* ZnGeN2 (R3m), on the lattice of ZnSiN2: DFT-PBE average nearest-neighbor distance ⟨dNN⟩ 1.840 angstrom
* TaNbMo (No. 156), lattice fixed to that of TaWMo: DFT-PBE average nearest-neighbor distance ⟨dNN⟩ 2.764 angstrom, avg. NN distance at the Nb site (8 neighbors) 2.786 angstrom
* Nb3VO8 (No. 65), uniaxially strained by -3% along [010], zero transverse strain: DFT (r2SCAN) (remark: not the ground state) average nearest-neighbor distance ⟨dNN⟩ 1.970 angstrom, minimum distance from O to its nearest neighbors 1.913 angstrom, maximum first-shell O–neighbour separation r_max 2.065 angstrom
* L12 Ni3Fe, uniaxially strained by +1% along [001], zero transverse strain: DFT (LDA) average nearest-neighbor distance ⟨dNN⟩ 2.439 angstrom, minimum distance from Ni to its nearest neighbors 2.439 angstrom, maximum first-shell Ni–neighbour separation r_max 2.451 angstrom
* BiScSTe2, sheet: DFT-PBE average nearest-neighbor distance ⟨dNN⟩ 2.854 angstrom, thickness between the outermost atoms 6.920 angstrom, lattice parameter a 4.154 angstrom, avg. NN distance at the Sc site (3 neighbors) 2.571 angstrom
* ScCdInC2 (P-4m2), on the lattice of ScZnInC2: DFT-PBE average nearest-neighbor distance ⟨dNN⟩ 2.298 angstrom, avg. NN distance at the Cd site (4 neighbors) 2.274 angstrom
* YPd2Si2 (No. 139), lattice fixed to that of YNi2Si2: DFT-PBEsol average nearest-neighbor distance ⟨dNN⟩ 2.401 angstrom, avg. NN distance at the Pd site (4 neighbors) 2.341 angstrom
* HfZrP2I2, free-standing 2D crystal: DFT (LDA) average nearest-neighbor distance ⟨dNN⟩ 2.701 angstrom, thickness between the outermost atoms 7.590 angstrom, lattice parameter a 4.005 angstrom, avg. NN distance at the P site (4 neighbors) 2.557 angstrom
* Co3PdSi4 (No. 146), uniaxially strained by +1.5% along [0001], zero transverse strain: DFT-PBE average nearest-neighbor distance ⟨dNN⟩ 2.353 angstrom, minimum distance from Co to its nearest neighbors 2.339 angstrom, maximum first-shell Co–neighbour separation r_max 2.857 angstrom
* platinum ditelluride, free-standing 2D crystal, uniaxial strain of +1.5% parallel to the shortest primitive vector: DFT-PBE average nearest-neighbor distance ⟨dNN⟩ 2.714 angstrom, thickness between the outermost atoms 2.774 angstrom, minimum distance from Te to its nearest neighbors 2.714 angstrom, maximum first-shell Te–neighbour separation r_max 2.725 angstrom, resulting in-plane strain in the transverse direction -0.415 %
* GeSi5C5Sn (Pm), +2% biaxial strain in the (001) plane, other dimensions held: DFT-PBEsol average nearest-neighbor distance ⟨dNN⟩ 1.974 angstrom, minimum distance from Ge to its nearest neighbors 2.230 angstrom, maximum first-shell Ge–neighbour separation r_max 2.488 angstrom
* RbZn4As3 (P4/mmm), +1.6% uniaxial strain along [110], other dimensions held: DFT-PBEsol average nearest-neighbor distance ⟨dNN⟩ 2.650 angstrom, minimum distance from Zn to its nearest neighbors 2.493 angstrom, maximum first-shell Zn–neighbour separation r_max 3.210 angstrom